DFT results

Crystal & Space group & System & Method & Remark & Result \\
\hline
Be2AlGaSi2As6 & P1 & - & MACE-MPA-0 (machine-learned potential) & - & Voigt–Reuss–Hill shear modulus 37.33 GPa; Young's modulus (Voigt–Reuss–Hill average) 95.79 GPa; ν$_{H}$ 0.283; longitudinal wave speed c$_{L}$ in a polycrystal 5.469 km/s; aggregate shear-wave velocity V$_{S}$ 3.009 km/s; Debye temperature from elastic constants 363.0 K \\
Na$_{2}$AuCoO$_{4}$ & Pm & at 2 GPa & vdW-DF-C09 & - & magnetization M 0.00 μ_B/atom \\
BiGaWO6 & P312 & - & PET-OMAD-S+D3(BJ) (machine-learned potential) & - & Voigt–Reuss–Hill shear modulus 61.23 GPa; Young's modulus (Voigt–Reuss–Hill average) 160.4 GPa; single-crystal elastic constant C11 264.3 GPa; single-crystal elastic constant C12 123.6 GPa; single-crystal elastic constant C13 97.17 GPa; single-crystal elastic constant C33 158.2 GPa \\
NiS$_{2}$O$_{7}$ & P$\bar{1}$ & - & PBEsol & doubtful & harmonic average of the effective mass of holes over crystal directions 6.365 m₀ \\